DFT results

DFT-PBEsol predicts that NaLiRaSnSe4 (I-4) has a volume of 28.5 Å^3/atom.